{"compound": "Zn6S2Se3Te", "space_group": "P3m1, no. 156", "system": "neutral selenium monovacancy (site 1 of 3), 36-atom cell, chemical potentials of the pure elements", "method": "vdW-DF-C09", "remark": "doubtful: it includes the strain energy of another functional's geometry", "E_f [eV]": 3.40}
{"compound": "ordered Ge0.5Si0.5O2", "space_group": "Cmmm, no. 65", "system": "neutral oxygen monovacancy (next to 2 Ge and 1 Si), -1.5% biaxial strain in the (001) plane ({001} in the parent tetragonal cell), 24-atom supercell, referenced to the pure elements", "method": "DFT-PBEsol", "E_f [eV]": 4.88}
{"compound": "GeSi5", "space_group": "P3m1, no. 156", "system": "neutral interstitial silicon, 24-atom simulation cell, Ge-rich chemical potentials", "method": "SCAN", "remark": "doubtful: it includes the strain energy of another functional's geometry", "E_f [eV]": 4.08}
{"compound": "ordered ZrS1.5Se0.5", "space_group": "P3m1, no. 156", "system": "neutral selenium-on-sulfur antisite defect (site 3 of 3), 24-atom cell, chemical potentials of the pure elements", "method": "PET-OMat-S (machine-learned potential)", "remark": "doubtful: it includes the strain energy of another functional's geometry", "E_f [eV]": 0.39}
{"compound": "Zr8CN7", "space_group": "P-1", "system": "neutral C interstitial, 32-atom cell, from the pure elements", "method": "DFT-PBE", "E_f [eV]": 4.39}
{"compound": "InGa2AlSb4", "space_group": "Pmm2", "system": "neutral Al-on-In antisite, under -2.25% of biaxial strain in the (100) plane ({100} on the underlying tetragonal axes), 32-atom cell, from the pure elements", "method": "PET-OMat-S (machine-learned potential)", "E_f [eV]": -0.26}
{"compound": "NbMoS4", "space_group": "P-6m2, no. 187", "system": "neutral sulfur monovacancy (next to 3 Nb), 24-atom cell, chemical potentials of the pure elements", "method": "PBE+D3(BJ)", "E_f [eV]": 2.79}
{"compound": "ordered MgS0.875Se0.125", "space_group": "P3m1, no. 156", "system": "neutral magnesium monovacancy (site 7 of 8), 48-atom cell, chemical potentials of the pure elements", "method": "DFT-PBE", "E_f [eV]": 6.02}
{"compound": "PtBaSb", "space_group": "P-6m2, no. 187", "system": "neutral platinum monovacancy, 24-atom cell, chemical potentials of the pure elements", "method": "PET-OMat-S (machine-learned potential)", "E_f [eV]": 0.94}
{"compound": "AgTi2", "space_group": "I4/mmm, no. 139", "system": "neutral silver monovacancy, 27-atom simulation cell, Ag-rich chemical potentials", "method": "DFT-PBE", "E_f [eV]": 1.37}
{"compound": "mercuric telluride (HgTe)", "space_group": "P3221, no. 154", "system": "neutral interstitial mercury, (0001) biaxial strain ε = +2.25%, 24-atom cell, Te-rich limit", "method": "DFT-PBEsol", "remark": "doubtful", "E_f [eV]": 1.22}
{"compound": "MoSTe", "space_group": "Cm, no. 8", "system": "neutral hydrogen at an interstitial site, 27-atom cell, chemical potentials of the pure elements", "method": "r2SCAN+rVV10", "E_f [eV]": 1.27}
{"compound": "Ti2Zr3Si3", "space_group": "P63/mcm, no. 193", "system": "neutral zirconium monovacancy, 32-atom cell, chemical potentials of the pure elements", "method": "DFT (r2SCAN)", "E_f [eV]": 4.06}
{"compound": "ordered Ge0.5Si2.5N4", "space_group": "R-3m, no. 166", "system": "neutral nitrogen monovacancy (next to 4 Si), 28-atom cell, chemical potentials of the pure elements", "method": "MACE-MPA-0+D3(BJ) (machine-learned potential)", "E_f [eV]": 5.76}
{"compound": "SnInAg6", "space_group": "P4/mmm, no. 123", "system": "neutral indium monovacancy, 32-atom cell, chemical potentials of the pure elements", "method": "PET-OMAD-S (machine-learned potential)", "E_f [eV]": 1.21}
{"compound": "In2CS", "space_group": "P3m1, no. 156", "system": "neutral indium monovacancy (4-fold site), 36-atom cell, chemical potentials of the pure elements", "method": "MACE-MPA-0 (machine-learned potential)", "E_f [eV]": 1.33}